DFT results

PW6B95-D3(BJ)//ωB97X-D3(BJ) predicts that the precomplex for the vapor-phase addition of HfI4 to cyclic OSiH2OSiH2OSiH2OSiH2 forming Hf(OSiH2OSiH2OSiH2OSiH2I)I3 (singlet; second reactant: a molecular model of a siloxane ring of four Si; surface modeled: silica) (remark: not checked against measurements) has a ΔH_298 with respect to the isolated reactants of -48.9 kJ mol⁻¹.

rev-vdW-DF2 predicts that an ordered monolayer of the phosphonic acid C12H27O3P (R-PO(OH)2 → RPO3H* + ½ H2, R = dodecyl) on bare Ir(111) (5.24 molecules per nm², 1 per cell) (remark: this kind of calculation missed its lab check; such changes were mostly too negative) has a coating-induced work function change of -2.80 eV.

optB88-vdW//r2SCAN+rVV10 predicts that the reaction MoCl5 → MoCl4* + Cl* at a full inhibitor layer of acetic acid (bound by AcOH + OH* → C2H3O2* + H2O; 4.5 per nm²), less one molecule per cell, on hydroxylated monoclinic ZrO2(-111) facet bearing 4.5 bridging OH groups per square nanometer (simulation cell cross-section 1.33 nm²) (remark: not checked against measurements) has an energy of the adsorbed products relative to the separated reactants of -0.78 eV.

r2SCAN+rVV10 predicts that Zn and Si co-doped wurtzite GaN (8.33% and 8.33% of cation sites, respectively) (stress-free, Ga40Zn4Si4N48 SQS supercell, one configuration) (remark: not checked against measurements) has a lattice constant a of 3.162 Å and a lattice constant c of 5.157 Å.